Computed values

At the PBE+D3(BJ) level, the point defect $\mathrm{Zr_{Hf}}^{0}$ (site 3 of 3) in Hf$_3$Se$_5$Te$_3$Zr [Pm, monoclinic] (supercell size: 24 atoms) shows a mean outward shift of the defect site's first shell of neighbours of 0.019 Å and a largest shift of a host atom of 0.029 Å.
According to PBEsol, the point defect $\mathrm{Vac_{V}}^{0}$ in O$_4$SnV [Cmmm, orthorhombic] (supercell size: 24 atoms) has a mean outward shift of the defect site's first shell of neighbours of 0.152 Å and a largest shift of a host atom of 0.326 Å.
At the PBEsol level, a neutral N vacancy in Zr3CN2 [P-3m1] (24-atom cell) shows a mean outward shift of the defect site's first shell of neighbours of 0.055 Å and a largest shift of a host atom of 0.060 Å.
According to PBE+D3(BJ), the point defect $\mathrm{V_{Pt}}^{0}$ in HfPt$_2$Se$_6$ [P-3m1, trigonal] (supercell size: 36 atoms) has a mean outward shift of the defect site's first shell of neighbours of -0.154 Å and a largest shift of a host atom of 0.718 Å.
At the PBEsol level, the point defect $\mathrm{Zr_{Ti}}^{0}$ (site 1 of 2) in Si$_8$Ti$_3$Zr [Cm, monoclinic] (supercell size: 24 atoms) shows a mean outward shift of the defect site's first shell of neighbours of 0.051 Å and a largest shift of a host atom of 0.066 Å.
At the PBEsol level, the point defect $\mathrm{V_{Ba}}^{0}$ in Ba$_2$HfO$_6$Zr [P4/mmm, tetragonal] (supercell size: 30 atoms) shows a mean outward shift of the defect site's first shell of neighbours of 0.093 Å and a largest shift of a host atom of 0.121 Å.
According to PBE, the point defect $\mathrm{V_{Cl}}^{0}$ in Ag$_4$Br$_3$Cl [Pm-3m, cubic] (supercell size: 32 atoms) has a mean outward shift of the defect site's first shell of neighbours of 0.126 Å and a largest shift of a host atom of 0.335 Å.
At the r²SCAN level, the point defect $\mathrm{V_{Al}}^{0}$ (site 1 of 2) in Al$_2$As$_4$BGa [Cm, monoclinic] (supercell size: 32 atoms) shows a mean outward shift of the defect site's first shell of neighbours of -0.114 Å and a largest shift of a host atom of 0.528 Å.
According to r²SCAN, a neutral In-on-Al antisite (site 2 of 3) in Sc2InAl3N6 [Cm] (36-atom cell) has a mean outward shift of the defect site's first shell of neighbours of 0.127 Å and a largest shift of a host atom of 0.203 Å.
At the r²SCAN level, the point defect $\mathrm{V_{Tl}}^{0}$ in Ni$_2$S$_2$Tl [I4/mmm, tetragonal] (supercell size: 25 atoms) (remark: doubtful: the result may have an error that comes from the set-up or the analysis) shows a mean outward shift of the defect site's first shell of neighbours of -0.034 Å.
According to PBE, a neutral In-on-Al antisite (site 1 of 2) in Al3In [I4/mmm] (36-atom cell) has a mean outward shift of the defect site's first shell of neighbours of 0.103 Å and a largest shift of a host atom of 0.201 Å.
According to PBEsol, the point defect $\mathrm{V_{Ta}}^{0}$ in CNNbTa [P3m1, trigonal] (supercell size: 36 atoms) has a mean outward shift of the defect site's first shell of neighbours of 0.132 Å and a largest shift of a host atom of 0.249 Å.